Calculated properties

Formula; Symmetry; Theory; Remark; Result; experiment
LuInC3N6; R3; MACE-MPA-0 (machine-learned potential); -; lowest Γ-point phonon frequency excluding acoustic modes (imaginary reported as negative) 88.30 cm⁻¹; -
NaAuS2; C2/m; MACE-MPA-0 (machine-learned potential); -; lowest Γ-point phonon frequency excluding acoustic modes (imaginary reported as negative) 61.58 cm⁻¹; -
PtCu3Al3; R3m; SevenNet-l3i5 (machine-learned potential); -; lowest Γ-point phonon frequency excluding acoustic modes (imaginary reported as negative) 45.81 cm⁻¹; -
beta-BeO; -; DFT (LDA); -; "lowest Γ-point phonon frequency excluding acoustic modes (imaginary reported as negative) 180.8 cm⁻¹; mean electronic dielectric constant ε∞ 3.014; orientationally averaged refractive index in the long-wavelength limit 1.736; birefringence (ne − no) -0.014"; "BeO (bromellite, P63mc): size of the birefringence = 0.015 (at 589 nm); BeO (hexagonal, P63mc): refractive index = 1.719 (293 K); BeO (wurtzite, P63mc): electronic permittivity = 2.95"
PdCu4; Immm; EAM (force field); -; lowest Γ-point phonon frequency excluding acoustic modes (imaginary reported as negative) 68.22 cm⁻¹; -
HfTiNbPb; P4mm; HSE12; -; lowest Γ-point phonon frequency excluding acoustic modes (imaginary reported as negative) 100.2 cm⁻¹; -
C20H13Br2Sb; P-1; PET-OMat-S+D3(BJ) (machine-learned potential); doubtful: it relaxed to a cell whose proportions differ from the given one's by over 8%; lowest Γ-point phonon frequency excluding acoustic modes (imaginary reported as negative) 37.42 cm⁻¹; -
Sr4CdS5; I4/mmm; PET-OMat-S (machine-learned potential); -; lowest Γ-point phonon frequency excluding acoustic modes (imaginary reported as negative) -87.07 cm⁻¹; -